First-principles data

bare Ru(0001) surface, reaction [C8H17S]* + HfCl4 → Cl* + [C8H17S]HfCl3 at a full inhibitor layer of 1-octanethiol (bound by OctSH → C8H17S* + ½ H2; 5.7 per nm²), less one molecule per cell,, 1.57 nm² cell, gas at 10 Pa by transition-state theory on rev-vdW-DF2//r2SCAN+rVV10 (remark: not checked against measurements; from a constrained structure, not a true saddle; the products lie above the transition state; the reference layer relaxed to a lower form; the top may be a constrained point on the way into the layer; with estimated vibrations) -> log10 of the net rate per site in s⁻¹, ignoring competing reactions (150 °C) -18.7, log10 of the net rate per site in s⁻¹, ignoring competing reactions (250 °C) -13.8, log10 of the net rate per site in s⁻¹, ignoring competing reactions (350 °C) -10.5
amorphous HfO2 with 6.7×10¹⁴ OH/cm², reaction OctSH → C8H17S* + H* (by S-H scission; OctSH = 1-octanethiol), 2.39 nm² cell, gas at 10 Pa by transition-state theory on rev-vdW-DF2//r2SCAN+rVV10 (remark: this method missed its lab check on sticking probabilities; one patch of a glass that a learned potential made; with estimated vibrations) -> log10 of the rate constant of the reaction from the adsorbed state in s⁻¹ (250 °C) 9.3
amorphous SiO2 with 4.1×10¹⁴ OH/cm², reaction CoCp(CO)2 → Co(C5H5)(CO)* + CO (CoCp(CO)2 = dicarbonyl(cyclopentadienyl)cobalt) at a full inhibitor layer of acetic acid (bound by AcOH + OH* → C2H3O2* + H2O; 3.4 per nm²), less one molecule per cell,, 1.45 nm² cell by optB88-vdW//r2SCAN+rVV10 (remark: not checked against measurements; one patch of a glass that a learned potential made; the slab has a lower form) -> reaction energy (from the separated reactants to the adsorbed products) 1.17 eV, reaction energy (from the separated reactants to the separated products) 1.42 eV
TiN(100) (clean surface), reaction Ru(EtCp)2 → C14H17Ru* + H* (by C-H scission, on the surface's metal atoms; Ru(EtCp)2 = bis(ethylcyclopentadienyl)ruthenium) at a full inhibitor layer of benzaldehyde (bound by benzaldehyde → benzaldehyde*; 2.2 per nm²), less one molecule per cell,, 1.78 nm² cell, gas at 10 Pa by transition-state theory on optB88-vdW//r2SCAN+rVV10 (remark: not checked against measurements; a higher saddle may lie on the way; assumes that the H is carried off; its electronic state is in doubt; no saddle was found; other bonds change too; the products lie above the transition state; with estimated vibrations) -> log10 of the net rate per site in s⁻¹, ignoring competing reactions (150 °C) 2.5, log10 of the net rate per site in s⁻¹, ignoring competing reactions (250 °C) 4.0, log10 of the net rate per site in s⁻¹, ignoring competing reactions (350 °C) 4.0